Simulation summary

aqueous half-reaction [MoOCl2(OH)(H2O)2] + e⁻ ⇌ [MoCl2(OH)3(H2O)]⁻ by PBE0-D3(BJ)/SMD//B3LYP-D4 with no outer waters and a literature proton hydration energy (remark: the same calculation in ωB97M-V/SMD missed its lab check; the method's mean absolute error on like measurements is 0.38 V) -> standard reduction potential on the SHE scale -0.22 V
aqueous half-reaction [IrCl4(H2O)2] + e⁻ ⇌ [IrCl4(H2O)2]⁻ by PBE0-D3(BJ)/SMD//B3LYP-D4 with 12 explicit outer waters (remark: the method's mean absolute error on like measurements is 0.19 V) -> standard reduction potential on the SHE scale 1.24 V
one-electron reduction of [Ce(OH)3(H2O)4]⁺ to [Ce(OH)2(H2O)5]⁺ with uptake of one H⁺ in water by ωB97M-V/C-PCM//B3LYP-D4 with no outer waters (remark: the same calculation in ωB97M-V/SMD missed its lab check) -> standard reduction potential on the SHE scale 1.16 V
aqueous half-reaction [CeO(H2O)6]²⁺ + H2O + H⁺ + e⁻ ⇌ [Ce(OH)(H2O)7]²⁺ by LC-ωPBE-D3(BJ)/SMD//B3LYP-D4 with no outer waters (remark: the same calculation in ωB97M-V/SMD missed its lab check; the method's mean absolute error on like measurements is 0.44 V) -> standard reduction potential on the SHE scale 1.56 V
the aqueous half-reaction [CoCl4(H2O)2]⁻ + e⁻ ⇌ [CoCl4]²⁻ + 2 H2O by r²SCAN-D4/SMD//B3LYP-D4 with 12 explicit outer waters (remark: the method's mean absolute error on like measurements is 0.30 V; a closed shell was kept, though an open one is lower) -> standard reduction potential on the SHE scale 1.16 V
the aqueous half-reaction [Ru(OH)2(H2O)4]⁺ + e⁻ ⇌ [Ru(OH)2(H2O)4] by r²SCAN-D4/SMD//B3LYP-D4 with no outer waters and a literature proton hydration energy (remark: the same calculation in ωB97M-V/SMD missed its lab check; the method's mean absolute error on like measurements is 0.26 V) -> standard reduction potential on the SHE scale -1.25 V
aqueous half-reaction [CrF2(H2O)4]⁺ + e⁻ ⇌ [CrF2(H2O)3] + H2O by PBE0-D3(BJ)/SMD//B3LYP-D4 with no outer waters and a literature proton hydration energy (remark: the same calculation in ωB97M-V/SMD missed its lab check; the method's mean absolute error on like measurements is 0.38 V) -> standard reduction potential on the SHE scale -0.48 V
the aqueous half-reaction [VOCl2(H2O)3]⁺ + e⁻ ⇌ [VOCl2(H2O)3] by ωB97M-V/SMD//B3LYP-D4 with no outer waters and a literature proton hydration energy (remark: this method missed its lab check; the method's mean absolute error on like measurements is 0.49 V) -> standard reduction potential on the SHE scale 2.33 V
aqueous half-reaction [SnCl4(OH)2]²⁻ + 2 H⁺ + 2 e⁻ ⇌ [SnCl4]²⁻ + 2 H2O by r²SCAN-D4/SMD//B3LYP-D4 with no outer waters (remark: the same calculation in ωB97M-V/SMD missed its lab check; the method's mean absolute error on like measurements is 0.26 V) -> standard reduction potential on the SHE scale 0.19 V
the aqueous half-reaction [CrO2F4]²⁻ + 3 H⁺ + 3 e⁻ ⇌ [CrF4(OH)(H2O)]²⁻ by ωB97M-V/SMD//B3LYP-D4 with no outer waters (remark: this method missed its lab check; the method's mean absolute error on like measurements is 0.49 V) -> standard reduction potential on the SHE scale 1.92 V
aqueous half-reaction [Pd(OH)4(H2O)2] + 2 e⁻ ⇌ [Pd(OH)4]²⁻ + 2 H2O by PBE0-D3(BJ)/SMD//B3LYP-D4 with 12 explicit outer waters (remark: the method's mean absolute error on like measurements is 0.19 V) -> standard reduction potential on the SHE scale 1.01 V
aqueous half-reaction [MoO3F(H2O)2]⁻ + H⁺ + e⁻ ⇌ [MoOF(OH)3]⁻ + H2O by ωB97M-V/SMD//B3LYP-D4 with 12 explicit outer waters (remark: the method's mean absolute error on like measurements is 0.19 V) -> standard reduction potential on the SHE scale 0.17 V
aqueous half-reaction [Te(OH)6] + 2 e⁻ ⇌ [TeO2(OH)2]²⁻ + 2 H2O by r²SCAN-D4/SMD//B3LYP-D4 with 12 explicit outer waters (remark: the method's mean absolute error on like measurements is 0.30 V) -> standard reduction potential on the SHE scale 0.40 V
aqueous half-reaction [Cu(NH2OH)(H2O)5]²⁺ + e⁻ ⇌ [Cu(NH2OH)(H2O)3]⁺ + 2 H2O, ligand, in any protonation state: hydroxylamine by PBE0-D3(BJ)/SMD//B3LYP-D4 with 12 explicit outer waters (remark: the method's mean absolute error on like measurements is 0.19 V) -> standard reduction potential on the SHE scale 0.38 V
aqueous half-reaction [Cu(NH2OH)2(H2O)4]²⁺ + e⁻ ⇌ [Cu(NH2OH)2(H2O)]⁺ + 3 H2O, ligand, in any protonation state: hydroxylamine by ωB97M-V/C-PCM//B3LYP-D4 with no outer waters and a literature proton hydration energy (remark: the same calculation in ωB97M-V/SMD missed its lab check) -> standard reduction potential on the SHE scale 0.85 V
aqueous half-reaction [Fe(C4H4O6)(H2O)4]⁺ + e⁻ ⇌ [Fe(C4H4O6)(H2O)3] + H2O, ligand, in any protonation state: L-tartrate by PBE0-D3(BJ)/SMD//B3LYP-D4 with 12 explicit outer waters (remark: the method's mean absolute error on like measurements is 0.19 V) -> standard reduction potential on the SHE scale 0.85 V
aqueous half-reaction [CrF4(H2O)2]⁻ + e⁻ ⇌ [CrF4]²⁻ + 2 H2O by r²SCAN-D4/SMD//B3LYP-D4 with no outer waters and a literature proton hydration energy (remark: the same calculation in ωB97M-V/SMD missed its lab check; the method's mean absolute error on like measurements is 0.26 V) -> standard reduction potential on the SHE scale -1.64 V
aqueous half-reaction [SnCl2(OH)2(H2O)2] + 2 e⁻ ⇌ [SnCl2(OH)2]²⁻ + 2 H2O by LC-ωPBE-D3(BJ)/SMD//B3LYP-D4 with no outer waters and a literature proton hydration energy (remark: the same calculation in ωB97M-V/SMD missed its lab check; the method's mean absolute error on like measurements is 0.44 V) -> standard reduction potential on the SHE scale -0.30 V
aqueous half-reaction [Cu(C2O4)(H2O)4] + e⁻ ⇌ [Cu(C2O4)(H2O)]⁻ + 3 H2O, ligand, in any protonation state: oxalate by r²SCAN-D4/SMD//B3LYP-D4 with no outer waters and a literature proton hydration energy (remark: the same calculation in ωB97M-V/SMD missed its lab check; the method's mean absolute error on like measurements is 0.26 V) -> standard reduction potential on the SHE scale -0.22 V
aqueous half-reaction [Cu(C2H3N3)(H2O)5]²⁺ + e⁻ ⇌ [Cu(C2H3N3)(H2O)2]⁺ + 3 H2O, ligand, in any protonation state: 1,2,4-triazole by r²SCAN-D4/SMD//B3LYP-D4 with no outer waters and a literature proton hydration energy (remark: the same calculation in ωB97M-V/SMD missed its lab check; the method's mean absolute error on like measurements is 0.26 V) -> standard reduction potential on the SHE scale 0.46 V
half-reaction [SbF3(OH)3]⁻(aq) + 2 H⁺(aq) + 2 e⁻ → [SbF3(OH)]⁻(aq) + 2 H2O by ωB97M-V/C-PCM//B3LYP-D4 with no outer waters (remark: the same calculation in ωB97M-V/SMD missed its lab check) -> standard reduction potential on the SHE scale 0.51 V
the aqueous half-reaction [CrOF4(OH)]⁻ + 3 H⁺ + 3 e⁻ ⇌ [CrF4(H2O)2]⁻ by ωB97M-V/SMD//B3LYP-D4 with 12 explicit outer waters (remark: the method's mean absolute error on like measurements is 0.19 V; a relaxation didn't converge; a species often fell apart among outer waters) -> standard reduction potential on the SHE scale 2.55 V
aqueous half-reaction [Pt(OH)4(H2O)2] + 2 e⁻ ⇌ [Pt(OH)4]²⁻ + 2 H2O by ωB97M-V/SMD//B3LYP-D4 with 12 explicit outer waters plus a DLPNO-CCSD(T) correction found without them (remark: the method's mean absolute error on like measurements is 0.09 V) -> standard reduction potential on the SHE scale 0.35 V
aqueous half-reaction [Sn(C2O4)(OH)2(H2O)2] + 2 H⁺ + 2 e⁻ ⇌ [Sn(C2O4)(H2O)2] + 2 H2O, ligand, in any protonation state: oxalate by ωB97M-V/SMD//B3LYP-D4 with no outer waters (remark: this method missed its lab check; the method's mean absolute error on like measurements is 0.49 V) -> standard reduction potential on the SHE scale 0.42 V